DFT results

| compound | symmetry | theory | volume [Å³ per atom] |
|---|---|---|---|
| CdZn3O4 | Amm2 | SevenNet-l3i5 (machine-learned potential) | 14 |